MnB2H8 (I41/acd, no. 142) was studied in DFT-r2SCAN, where its theoretical smallest direct gap equals 3.55 eV.